We ran PET-MAD-S 1.6 (machine-learned potential) on SnGe₂Si₇ (space group R3m, #160) and found that its bulk elastic modulus is 76 GPa.